DFT results

Task: estimate the PBE result for PtPdSi₂ (space group P2₁/m).
Answer: mean density of states in a window of roughly ±0.2 eV centred on EF 0.251 states/eV per atom